Calculated properties

When Fe$_{5}$Rh$_{3}$O$_{12}$ (P1) is calculated with r²SCAN, the V/N is 10 Å³/atom.

We ran r²SCAN+U on LiNi2F6 (P312) and found that its largest site-resolved magnetic moment is 2.22 Bohr magnetons and its volume magnetization μ$_{0M}$ is 0.60 T.